## aqueous conversion of [Sn(C3H2O4)(OH)3(H2O)]⁻ (distorted octahedral, singlet, ligand bound by 2 carboxyl O) to [Sn(C3H2O4)(OH)3(H2O)2]⁻ (octahedral, singlet, ligand bound by 1 carboxyl O), balanced by liquid water; ligand, in any protonation state: malonate
r2SCAN-D4/SMD//B3LYP-D4 with no outer waters results
remark: not checked against measurements
standard Gibbs energy difference (products − reactants) at 25 °C: 23.5 kJ mol⁻¹

## aqueous conversion of [Hg(C10H12N2O8)(H2O)]²⁻ (distorted capped trigonal prismatic, singlet, ligand bound by 2 amine N and 4 carboxyl O) to [Hg(C10H12N2O8)]²⁻ (octahedral, singlet, ligand bound by 2 amine N and 4 carboxyl O), balanced by liquid water; ligand, in any protonation state: ethylenediaminetetraacetate
PBE0-D3(BJ)/SMD//B3LYP-D4 with no outer waters results
remark: not checked against measurements
standard Gibbs energy difference (products − reactants) at 25 °C: -3.3 kJ mol⁻¹

## the aqueous conversion of [Mn(C6H5O2)(H2O)4]⁺ (octahedral, sextet, ligand bound by 1 phenolic O and 1 phenolic OH, protonated at coordinated phenolic O) to [Mn(C6H5O2)(H2O)3]⁺ (trigonal bipyramidal, sextet, ligand bound by 1 phenolic O and 1 phenolic OH, protonated at coordinated phenolic O), balanced by liquid water; ligand, in any protonation state: catecholate
ωB97M-V/SMD//B3LYP-D4 with no outer waters results
remark: not checked against measurements
standard Gibbs energy difference (products − reactants) at 25 °C: 16.4 kJ mol⁻¹

## aqueous conversion of [Ge(C2H5NO2)(OH)(H2O)]⁺ (trigonal pyramidal, singlet, ligand bound by 1 carboxyl O, protonated at amine N) to [Ge(C2H4NO2)(H2O)2]⁺ (seesaw, singlet, ligand bound by 1 amine N and 1 carboxyl O), balanced by liquid water; ligand, in any protonation state: glycinate
ωB97M-V/SMD//B3LYP-D4 with 12 explicit outer waters and a learned potential's vibrations results
remark: not checked against measurements; unsure by about 10 kJ/mol
standard Gibbs energy difference (products − reactants) at 25 °C: 17.0 kJ mol⁻¹

## the aqueous conversion of [TiO(C2H4NO2)2(OH)]⁻ (distorted octahedral, singlet, ligand bound by 2 amine N and 2 carboxyl O) to [Ti(C2H4NO2)2(OH)3]⁻ (octahedral, singlet, ligand bound by 2 amine N and 1 carboxyl O), balanced by liquid water; ligand, in any protonation state: glycinate
LC-ωPBE-D3(BJ)/SMD//B3LYP-D4 with no outer waters results
remark: not checked against measurements
standard Gibbs energy difference (products − reactants) at 25 °C: 30.5 kJ mol⁻¹